formula; functional; remark; nearest-neighbor distance of the W atom (to Mo) in the +1 charge state [angstrom]; Bader net charge on tungsten in charge state +1 [e]; M_tot (spin only, q = 0) [μB]; nearest-neighbor distance of the W atom (to Te) in the 0 charge state [angstrom]; Bader net charge on tungsten in charge state 0 [e]; M_tot (spin only, q = -1) [μB]
W on Mo's site beside a vacancy of Te in free-standing monolayer 2H-MoTe2; HSE; such sites, shapes and spins missed their lab check; 2.66; 0.74; 0.0; 2.67; 0.59; 1